Calculated properties

* the reaction Rh(acac)(cod)* + O* → Rh(acac)* + cyclo[CH(O)CH2CH2CHCHCH2CH2CH]* on Rh(211), acac: acetylacetonate, cod: 1,5-cyclooctadiene: harmonic transition-state theory on RPBE//rev-vdW-DF2 (remark: the barrier may be far too high, as the path may not begin at the reactant's lowest pose; only an estimate, as no saddle converged) log10 of the forward rate coefficient in s⁻¹ per surface site at 200 °C, for unit coverages of the reactants -8.8, log10 of the forward rate coefficient in s⁻¹ per surface site at 300 °C, for unit coverages of the reactants -4.9, log10 of the forward rate coefficient in s⁻¹ per surface site at 400 °C, for unit coverages of the reactants -2.2, log10 kb (s⁻¹ per site, unit coverages) at 300 °C -4.5
* HfO₂ (polar orthorhombic, Pca2_1) co-doped with Y on 6.25% and Ce on 3.12% of cation sites, with charge-compensating vacancies on 1.56% of the O sublattice, 0 GPa, Hf₂₉Y₂CeO₆₃ quasirandom supercell, single configuration: r2SCAN+rVV10 mean static relative permittivity at constant strain 21.7, static relative permittivity εr along the long axis a at constant strain 19.3, εb at fixed strain (static) 22.8, static dielectric constant parallel to the polarization axis c at constant strain 22.8